| Formula | System | Method | Remark | Result |
|---|---|---|---|---|
| bare W(110) | one impact of a neutral 25 eV H atom, incident along the normal, aimed at a point 0.1 Å from the highest W atom, on a line that passes 0.10 Å from W at the top and 1.48 Å from W 2.1 Å below the top, slab at 0 K, depths below the host's highest atom, negative above it | r2SCAN molecular dynamics | one trajectory, not a mean; leaves out the loss to the electrons, which may be larger | slab kinetic energy at 5.3 fs 0.52 eV; slab kinetic energy at 6.1 fs 0.51 eV; slab kinetic energy at 46.4 fs 0.15 eV |
| uncovered Pt(111) substrate | one impact of a neutral 4 eV Xe atom, 45° off normal, 0 K slab, initial line of flight 1.63 and 1.95 Å from two Pt atoms of the top layer, depth z positive into the slab from the outermost host atom | r2SCAN molecular dynamics | one trajectory, not a mean | slab kinetic energy at 501.9 fs 0.45 eV |
| Cl-passivated 2×1 Si(100) surface with each dimer atom capped by a single Cl | one impact of a neutral 50 eV Ar atom, incident along the normal, aimed at a point 0.1 Å from the highest atom, which is Cl, on a line that passes 0.10 Å from Cl 1.9 Å above the top and 0.67 Å from Si at the top, slab at 0 K, depths below the host's highest atom, negative above it | r2SCAN molecular dynamics | one trajectory, not a mean | slab kinetic energy at 0.8 fs 0.00 eV; slab kinetic energy at 5 fs 0.00 eV; slab kinetic energy at 9.2 fs 0.01 eV; slab kinetic energy at 13.5 fs 0.34 eV; slab kinetic energy at 18.8 fs 10.96 eV; slab kinetic energy at 20.1 fs 18.14 eV |
| graphite(0001) | one impact of a neutral 30 eV Ar atom, incident along the normal, aimed at a point 0.1 Å from the highest C atom, on a line that passes 0.10 Å from C at the top and 1.36 Å from C at the top, slab at 0 K, depths below the host's highest atom, negative above it | r2SCAN molecular dynamics | one trajectory, not a mean | slab kinetic energy at 67.8 fs 12.52 eV; slab kinetic energy at 83.1 fs 11.98 eV; slab kinetic energy at 95.7 fs 10.19 eV; slab kinetic energy at 108 fs 6.47 eV; slab kinetic energy at 149.4 fs 14.03 eV |
| fluorinated (-111)-oriented surface of monoclinic-phase HfO2 with fluorine at 18.3 atoms per square nanometre | one impact of a neutral 5 eV Cl atom, 0° off-normal, 0 K slab, initial line of flight 1.14 Å from F (1.0 Å above z = 0) and 1.30 Å from Hf (0.5 Å below), depth z positive into the slab from the outermost host atom | r2SCAN molecular dynamics | the total energy wasn't well conserved; one trajectory, not a mean | slab kinetic energy at 336.8 fs 1.51 eV; slab kinetic energy at 378.8 fs 1.84 eV |